Calculated properties

[DFT-r2SCAN] Pt3B (space group P6322), P substituting for B, 1 in 6: density of states within about 0.4 eV of the Fermi level = 0.432 states/eV per atom